Computed values

formula	symmetry	case	method	remark	result
monoclinic Hf0.5Zr0.5O2, space group P21/c, doped with scandium (6.25% of cation sites) and containing 1.56% compensating oxygen vacancies	-	stress-free, one quasi-random Hf15Zr15Sc2O63 cell	r2SCAN+rVV10	not checked against measurements	calculated band gap (counting any defect levels) 3.91 eV
amorphous Ga2O3	-	Ga atom (bonded to 4 O; 2.25 Å from the defect) at interstitial H (charge -1; as H on metal; nearest metals Ga at 1.5 Å, Ga at 2.3 Å, Ga at 3.0 Å, Ga at 3.4 Å and Ga at 3.5 Å)	HSE06 on r2SCAN geometries	such values missed their lab check; a learned potential made the glass; usually not the lowest form at this charge; includes a lasting rearrangement of the glass	quadrupole coupling C_Q of ⁷¹Ga 17.6 MHz
Ru(0001) slab with an ordered (2×2) overlayer of O adatoms in threefold hcp positions (¼ monolayer)	-	N atom (bonded to 2 C and Zr, and to Ru of the surface) of intact adsorbed ZrCp(NMe2)3, coverage 0.99 per nm²	PBEsol ΔSCF on r2SCAN+rVV10 geometries	its lab check passed, but had no case like this	core-level N 1s binding energy (from the Fermi level, calibrated to one measured line) 398.17 eV
low-density amorphous InGaZnO4 (5.24 g/cm³)	-	Ga atom (bonded to 4 O at 1.84 to 1.88 Å), defect-free, quenched sample 2	HSE06 on r2SCAN geometries	such values missed their lab check; a learned potential made the glass	quadrupole coupling C_Q of ⁷¹Ga 18.8 MHz
an isolated pair of neutral Li and Na atoms	-	lowest electronic state found, spin-unrestricted	scalar-relativistic r2SCAN	-	net number of unpaired spins (0.05 Å apart) 2; net number of unpaired spins (0.07 Å apart) 2; net number of unpaired spins (0.1 Å apart) 0.00; net number of unpaired spins (0.125 Å apart) 0.00; net number of unpaired spins (0.15 Å apart) 0.00; net number of unpaired spins (0.2 Å apart) 2
GeAsSe	Pnna, orthorhombic	Ru interstitial defect	HSE06	a lower state may be missing; a charge may not be stable; this method missed its lab check on levels	zero phonon line (electron capture at charge +1) 1.42 eV; relaxation energy (electron capture at charge +1) 0.35 eV; mean phonon energy (electron capture at charge +1) 15 meV; classical barrier to nonradiative capture (electron capture at charge +1) 0.84 eV; emission peak if radiative (electron capture at charge +1) 1.08 eV; emission width at 300 K (electron capture at charge +1) 0.32 eV
rock-salt-structured MgO with Mg-site Be substitution (1 in 16 f.u.)	-	stress-free, space group R3m, pseudocubic axes a ≤ b ≤ c	PBEsol on r2SCAN+rVV10 geometries	this method missed its lab check	optical permittivity along a 3.18; optical permittivity along b 3.18; optical permittivity along c 3.18
the gas-phase protolysis SiH(CH3)3 + N2H4 → SiH(CH3)2(NHNH2) + CH4	-	-	transition-state theory with Eckart tunneling on ωB97M-V//ωB97X-D3(BJ)	this method missed its lab check on rates	log10 of the reaction probability per collision (100 °C, high-pressure limit) -31.5; log10 of the reaction probability per collision (200 °C, high-pressure limit) -25.9; log10 of the reaction probability per collision (300 °C, high-pressure limit) -22.2; log10 of the reaction probability per collision (400 °C, high-pressure limit) -19.6
SiFI2(ads) → SiI2(ads) + F(ads) on Si-terminated tetragonal WSi2(112)	-	-	r2SCAN+rVV10//rev-vdW-DF2	not checked against measurements; the surface itself rearranges; a pose with a barely broken bond is lower	reaction energy (each species adsorbed separately) -0.38 eV
gas-phase reaction Cr(CO)5(N2) → Cr(CO)4(N2) + CO	-	-	CCSD(T)//PBE0-D3(BJ)	-	bond dissociation enthalpy at 298 K 165.9 kJ/mol
bare, unpassivated (0001) surface of the α polymorph of Al2O3	-	C atom (in CH3Zn; bonded to 3 H and Zn) of reacted ZnMe2 (split into CH3Zn (on O) and CH3 (on Al)), coverage 0.73 per nm²	HSE06 ΔSCF on r2SCAN+rVV10 geometries	its lab check passed, but had no case like this; other products may be lower	core-level C 1s binding energy (from the vacuum level of the adsorbate-free surface, calibrated to one measured line) 287.98 eV
amorphous InGaZnO_x (In/Ga/Zn molar ratio 4/1/1)	-	O atom (bonded to 2 In, 1 Ga and 1 Zn; 3.24 Å from the defect) at an O vacancy (charge +2; the missing O was bonded to 3 In and 1 Ga; nearest metals Ga at 2.1 Å, In at 2.5 Å, In at 2.5 Å, In at 2.6 Å and Zn at 2.8 Å)	r²SCAN	such values missed their lab check; a learned potential made the glass; the sign means little, as η is near 1	quadrupole coupling C_Q of ¹⁷O -2.44 MHz; field-gradient asymmetry η 0.96
TS of the ligand exchange SiHCl3(g) + AlH3(g) → SiH2Cl2(g) + AlH2Cl(g)	-	singlet path	ωB97X-D3(BJ)	-	magnitude of the imaginary frequency 234 cm-1; total Hirshfeld charge on the first reactant's atoms 0.13 e
gaseous CH2OMe	-	name: methoxymethyl radical	ωB97M-V//ωB97X-D3(BJ)	-	O 2p share of the extra electron's orbital in the rearranged anion 80 %; H 1s share of the extra electron's orbital in the rearranged anion 16 %; root-mean-square radius of the extra electron's orbital in the rearranged anion 1.3 Å
bare W(110)	-	tetrakis(dimethylamido)molybdenum adsorbed on a full inhibitor layer of acetylacetone (enol) (bound by Hacac → C5H7O2* + ½ H2; 2.7 per nm²), 1.48 nm² cell, gas at 10 Pa	transition-state theory on r2SCAN+rVV10	not checked against measurements; with estimated vibrations	log10 of the equilibrium fractional coverage by the intact molecule, ignoring reactions (250 °C) -8.5
alpha-quartz SiO2	P3221, trigonal	Ga-N pair (Ga_Si–N_O), charge +1, spin 1/2, about C1 symmetry, nucleus: Si with 4 O at 1.58 to 1.73 Å, 2.83 Å from the atom with the most spin	r2SCAN on HSE06 geometries	-	net spin on the atom (in its Voronoi cell) 0.004 electrons